We ran HSE06 ΔSCF on r2SCAN+rVV10 geometries on a surface Zr atom (bonded to 6 O, and to O of the adsorbate; 1.7 Å below the adsorbate-free surface's top heavy atom) beside intact adsorbed iPrOH on hydroxyl-covered monoclinic ZrO2(-111) with a bridging OH density of 4.5 × 10¹⁴ cm⁻² (coverage 0.75 per nm²) (remark: its lab check passed, but had no case like this; its calibration, in a metal, may not carry over; a bond of the surface opens; less sure for a transition metal in a compound) and found that its BE(Zr 3d5/2) relative to E_vac of the surface prior to adsorption (single-line experimental calibration) is 186.19 eV.